DFT results

La₄Sc(101) surface (I4/mmm), 3.6 Å film by PBEsol => surface energy γ 1.10 J m-2
Zr₂Ag₃(100) surface (P4/nmm), 7.0 Å film by PBEsol => surface energy γ 1.83 J m-2
ordered LiTe₀.₅S₁.₅(010) surface (P2₁/c), 5.7 Å film by MACE-MPA-0 (machine-learned potential) => surface energy γ 0.43 J m-2
Sr₂Ni₃(100) surface (Immm), 4.2 Å film by r2SCAN => surface energy γ 0.91 J m-2
eta-Ti₃N₂(11-20) surface, 4.5 Å film by r2SCAN => surface energy γ 2.80 J m-2
TiRh6Al5 (Cmmm), (010) surface, 12.6 Å film by PET-MAD-S 1.6 (machine-learned potential) => surface energy γ 1.81 J m-2
IrAlO₄(100) surface (Cmmm), 12.4 Å film by LDA (remark: doubtful: it includes the strain energy of another functional's geometry) => surface energy γ 2.73 J m-2
ScTiIrNi(110) surface (F-43m), 8.8 Å film by r2SCAN+rVV10 => surface energy γ 1.79 J m-2
SrAuP (P-6m2), (11-20) surface, 6.4 Å film by MS1 (remark: doubtful: it includes the strain energy of another functional's geometry) => surface energy γ 0.80 J m-2
NbCoNiAl(110) surface (F-43m), 8.3 Å film by PBEsol => surface energy γ 2.11 J m-2
Ga5PAs3Sb (R3m), (11-20) surface, 4.0 Å film by GAM (remark: doubtful: it includes the strain energy of another functional's geometry) => surface energy γ 0.29 J m-2
BaY₃Ru(10-10) surface (P6₃/mmc), 13.4 Å film by PBEsol => surface energy γ 0.62 J m-2